First-principles data

Q: What does DFT (PBEsol) give for Ni6BSi2 in P-62m (under biaxial strain of +0.5% in the (0001) plane)?
A: The density of states within about 0.2 eV of the Fermi level is 0.464 states/eV per atom.

Task: estimate the DFT-LDA result for MoNbN2 in Pmm2.
Answer: density of states within about 0.2 eV of the Fermi level 0.382 states/eV per atom and mean Fermi velocity 4.675 10⁵ m/s

Task: estimate the DFT (PBEsol) result for W4VN5 in P-6m2 (under biaxial strain of -2.25% in the (0001) plane).
Answer: density of states within about 0.2 eV of the Fermi level 0.442 states/eV per atom

Q: What does DFT (PBE) give for Ni2Pd3VSiGe2 in Pm (under biaxial strain of +2.4% in the (001) plane)?
A: The density of states within about 0.2 eV of the Fermi level is 0.646 states/eV per atom, the spin polarisation near the Fermi level is -12.67 % and the largest spin moment on one atom is 0.986 μB.